{"formula": "tetragonal Cu2ZnSnSe4 (100)/rhombohedral SrCN2 (01-12) heterostructure", "xc": "r2SCAN+rVV10 with HSE06 band edges", "hole barrier from the film into the substrate [eV]": -0.36, "electron barrier from the substrate into the film [eV]": -4.00}
{"formula": "cubic TiN (100)/orthorhombic SrSnO3 (010) interface", "xc": "r2SCAN+rVV10 with HSE06 band edges", "remark": "this method failed a lab check: a barrier's change between two metals on one substrate", "E_c − E_F at the interface [eV]": -0.57, "E_F − E_v at the interface [eV]": 4.15}